K₈Bi₃Ta₅O₂₄ (R3) by G0W0 with spin-orbit coupling => calculated band-gap energy 3.88 eV
half-Heusler VFeSb by r2SCAN => calculated band-gap energy 0.00 eV